| compound | space group | system | theory | remark | density of states within about 0.4 eV of the Fermi level [states/eV per atom] |
|---|---|---|---|---|---|
| rhombohedral AlGaNP | R3m | neutral nitrogen-on-phosphorus antisite, 52-atom supercell | r2SCAN | - | 0.086 |
| triclinic NbTiCN | P-1 | neutral titanium-on-niobium antisite, 32-atom supercell | r2SCAN | - | 0.339 |
| monoclinic NbWSi<sub>4</sub> | C2/m | rhenium substituting for niobium, 1 in every 6 substituted | PBE | - | 0.247 |
| cubic Si<sub>4</sub>GeC<sub>3</sub> | P-43m | aluminum substituting for silicon, 1 in every 16 substituted | LDA | - | 0.179 |
| GaAlNAs | Pm | S substituting for As (next to 3 Al and 1 Ga), 25% S | PBE | - | 0.139 |
| α-NiS | - | gold substituting for nickel, doped with 8.33% gold | PBE | - | 0.706 |
| trigonal MoTiCN | P3m1 | - | PBEsol | - | 0.660 |
| C15 Al<sub>2</sub>Ca | - | neutral aluminum-on-calcium antisite, 24-atom supercell | LDA | - | 0.498 |
| SnGe | F-43m | B substituting for Sn, 1 in 16 | LDA | doubtful | 0.120 |
| trigonal PtSeTe | P3m1 | - | PBEsol | doubtful | 0.331 |
| tetragonal RuO<sub>2</sub> | P4<sub>2</sub>/mnm | iridium substituting for ruthenium, 1 in every 8 substituted | LDA | - | 0.594 |
| 1T-TiS<sub>2</sub> | - | biaxially strained by +1.5% in the (0001) plane | vdW-DF2 | doubtful: the average over energy may be far from the value at the Fermi level itself, and can even change the other way | 0.203 |